vacuum-separated ZrO2 (100) slab containing 8 cation planes and constructed from the tetragonal structure (space group P42/nmc), hkl for a 3.6 × 3.6 × 5.2 Å cell, 1 O_ads (peroxo) per 37 Å² cell per side; r²SCAN+rVV10 (remark: not checked against measurements; it may have no barrier to the lower form; only metastable); effective coordination number in cation layer 1 (counted from the surface, mean of both faces) 5.7; effective coordination number in cation layer 2 (counted from the surface, mean of both faces) 7.2; effective coordination number in cation layer 3 (counted from the surface, mean of both faces) 7.0; effective coordination number in cation layer 4 (counted from the surface, mean of both faces) 6.8
isolated slab with 2 metal-atom layers built from bulk ferroelectric Pca21 HfO2 in the (111) orientation, polarization along c, 1 OH⁻ adsorbed on the positive surface and 1 H⁺ on the negative surface per 45 Å² cell; r²SCAN+rVV10 (remark: not checked against measurements); effective coordination number in cation layer 1 (counted from the polarization's positive face) 5.8; effective coordination number in cation layer 2 (counted from the polarization's positive face) 5.9